DFT results

Q: What does PBEsol give for CoIr2Mo (Ama2)?
A: The net magnetic moment is 0.0 μB per atom.

Q: What does MACE-MPA-0 (machine-learned potential) give for Sc2AgCuS4 (I-4) (superlattice period 1 + 1)?
A: The volume is 23 Å³ per atom.

Experiment gives Mn2N (orthorhombic, Pbcn) an ordered moment of 1.6 μB (for Mn, 120 K).
Task: estimate the optB86b-vdW result for Mn2N (Pnnm).
Answer: density of states within about 0.4 eV of the Fermi level 0.915 states/eV per atom, spin polarisation near the Fermi level 9.62 % and largest spin moment on one atom 1.782 μB

Q: What does PET-MAD-S 1.6+D3(BJ) (machine-learned potential) give for Bi2AuCuSr4 (P4/nmm) (superlattice period 2 + 2)?
A: The volume is 31 Å³ per atom.